Simulation summary

compound; symmetry; system; theory; remark; result
beta-cristobalite silicon(IV) oxide; #122; point defect N_{O}, 1 of 16 replaced; LAK; -; "net spin magnetic moment per cell 1 μ_B; highest spin magnetic moment among all atomic sites 0.591 μ_B"
Co3Zn2O8; #186; point defect Zn_{Co}⁰, calculated in a cell of 26 atoms; r²SCAN; -; "net spin magnetic moment per cell 6.999 μ_B; highest spin magnetic moment among all atomic sites 0.914 μ_B"
Hf3ZrS8; P-3m1; Ta substituting for Hf (site 1 of 2), 1 in 9; PBE; doubtful: the moment doesn't fit the electron count, so bands are partly filled on this k-mesh; "net spin magnetic moment per cell 0.592 μ_B; highest spin magnetic moment among all atomic sites 0.365 μ_B"
caesium hexafluoromanganate(IV) (Cs2MnF6); #225; point defect V_{Cs}⁰, calculated in a cell of 36 atoms; PBEsol; -; "net spin magnetic moment per cell 11 μ_B; highest spin magnetic moment among all atomic sites 2.480 μ_B"
GeSi2N4; #9; point defect C_{N} (site 2 of 4), 1 of 16 replaced; PBE; -; "net spin magnetic moment per cell 0.998 μ_B; highest spin magnetic moment among all atomic sites 0.342 μ_B"
WMo3S8; #187; point defect V_{Mo}⁰ (site 1 of 2), calculated in a cell of 48 atoms; LDA; doubtful: the moment doesn't fit the electron count, so bands are partly filled on this k-mesh; "net spin magnetic moment per cell 1.791 μ_B; highest spin magnetic moment among all atomic sites 0.234 μ_B"
SnSi7; #146; point defect V_{Sn}⁰, calculated in a cell of 32 atoms; PBEsol; doubtful; "net spin magnetic moment per cell 0.498 μ_B; highest spin magnetic moment among all atomic sites 0.028 μ_B"
GaAl2N3; #36; point defect Ga_{N}⁰ (next to 1 Al and 3 Ga), calculated in a cell of 24 atoms; PBEsol+D3; doubtful: the moment doesn't fit the electron count, so bands are partly filled on this k-mesh; "net spin magnetic moment per cell 0.921 μ_B; highest spin magnetic moment among all atomic sites 0.281 μ_B"
strontium monoselenide (SrSe); #225; point defect V_{Se}⁰, calculated in a cell of 32 atoms; PBE0; doubtful; net spin magnetic moment per cell 0.000 μ_B
Ge3Si3N8; #146; point defect Se_{N} (next to 3 Ge), 1 of 16 replaced; SCAN; doubtful; "net spin magnetic moment per cell 0.494 μ_B; highest spin magnetic moment among all atomic sites 0.041 μ_B"
Ca2PbO4; Pbam; neutral Ca vacancy, 28-atom cell; SCAN; -; "net spin magnetic moment per cell 2 μ_B; highest spin magnetic moment among all atomic sites 0.590 μ_B"
HfZrS3Se; #156; point defect V_{S}⁰ (site 2 of 3), calculated in a cell of 24 atoms; LDA; doubtful: the moment doesn't fit the electron count, so bands are partly filled on this k-mesh; "net spin magnetic moment per cell 0.662 μ_B; highest spin magnetic moment among all atomic sites 0.157 μ_B"
Ga5AlN6; #157; point defect C_{N} (site 1 of 3), with 16.7% carbon; LDA; doubtful; "net spin magnetic moment per cell 0.063 μ_B; highest spin magnetic moment among all atomic sites 0.010 μ_B"
GeSi5N8; #6; point defect O_{N} (site 3 of 8), 1 of 16 replaced; PBE+D3(BJ); doubtful; net spin magnetic moment per cell 0.999 μ_B
MoSTe; #164; point defect V_{Te}⁰, biaxially strained by -0.8% in the (0001) plane (ordered-cell indices), supercell of 24 atoms; PBE+D3(BJ); doubtful; "net spin magnetic moment per cell 0.124 μ_B; highest spin magnetic moment among all atomic sites 0.039 μ_B"
AlInGaPSb2; #4; point defect Ni_{Ga}, 1 of 4 replaced; PBEsol; doubtful; "net spin magnetic moment per cell 0.465 μ_B; highest spin magnetic moment among all atomic sites 0.128 μ_B"
W3MoSSe7; #156; point defect Sb_{Se} (site 7 of 7), 1 of 28 replaced; PBE+D3(BJ); doubtful: the moment doesn't fit the electron count, so bands are partly filled on this k-mesh; "net spin magnetic moment per cell 0.630 μ_B; highest spin magnetic moment among all atomic sites 0.083 μ_B"
Sn3Ge2SiN8; #44; point defect Ga_{Ge}, 1 of 4 replaced; PBEsol; doubtful; "net spin magnetic moment per cell 0.331 μ_B; highest spin magnetic moment among all atomic sites 0.068 μ_B"
molybdenite (moly disulfide); #194; point defect Mo_{i}⁰, calculated in a cell of 24 atoms; HSE06; doubtful; "net spin magnetic moment per cell 0.500 μ_B; highest spin magnetic moment among all atomic sites 0.139 μ_B"
Li2MnNiO4; #119; point defect Ni_{Mn}⁰, calculated in a cell of 32 atoms; PBEsol; doubtful; net spin magnetic moment per cell 11.93 μ_B
zirconium titanate (ZrTiO4); #12; point defect Nb_{Ti}, 1 of 6 replaced; r²SCAN; -; "net spin magnetic moment per cell 1 μ_B; highest spin magnetic moment among all atomic sites 0.242 μ_B"
KMgAs; #129; point defect V_{K}⁰, calculated in a cell of 24 atoms; PBE; doubtful; "net spin magnetic moment per cell 0.492 μ_B; highest spin magnetic moment among all atomic sites 0.035 μ_B"
MgZnO2; #166; point defect V_{Zn}⁰, biaxially strained by -1.5% in the (0001) plane ({111} in cubic notation), cell of 28 atoms; r2SCAN+D4; -; "net spin magnetic moment per cell 1.962 μ_B; highest spin magnetic moment among all atomic sites 0.147 μ_B"
TiNbRu2; #225; point defect Fe_{Ru}, 1 of 16 replaced; LDA; -; "net spin magnetic moment per cell 2.27 μ_B; highest spin magnetic moment among all atomic sites 1.741 μ_B"
BaTiO3; Amm2; neutral Ti vacancy, 30-atom cell; AM05; -; "net spin magnetic moment per cell 4 μ_B; highest spin magnetic moment among all atomic sites 0.412 μ_B"
Li2TaNbO6; #146; point defect H_{i}⁰, calculated in a cell of 40 atoms; r²SCAN; -; "net spin magnetic moment per cell 1 μ_B; highest spin magnetic moment among all atomic sites 0.301 μ_B"
zinc orthosilicate (Zn2SiO4); #122; point defect In_{Si}, 1 of 4 replaced; PBE; -; "net spin magnetic moment per cell 0.999 μ_B; highest spin magnetic moment among all atomic sites 0.118 μ_B"
manganous sulfide (MnS); #166; point defect Sb_{S}, 1 of 14 replaced; PBEsol; doubtful; "net spin magnetic moment per cell 0.003 μ_B; highest spin magnetic moment among all atomic sites 4.480 μ_B"
carbon (C); -; point defect B_{C} in a sheet, with 12.5% boron; PBEsol; doubtful; "net spin magnetic moment per cell 0.000 μ_B; highest spin magnetic moment among all atomic sites 0.000 μ_B"
Cs2PdBr4; P4/mmm; S substituting for Br, 1 in 16; PBEsol; -; "net spin magnetic moment per cell 1 μ_B; highest spin magnetic moment among all atomic sites 0.430 μ_B"
WMoO4; P-6m2; neutral W interstitial, 24-atom cell; PBE+D3(BJ); doubtful: the moment doesn't fit the electron count, so bands are partly filled on this k-mesh; "net spin magnetic moment per cell 3.844 μ_B; highest spin magnetic moment among all atomic sites 1.914 μ_B"
Na2IrO3; C2/m; neutral Na vacancy (site 3 of 3), 36-atom cell; HSE06; -; "net spin magnetic moment per cell 7 μ_B; highest spin magnetic moment among all atomic sites 0.583 μ_B"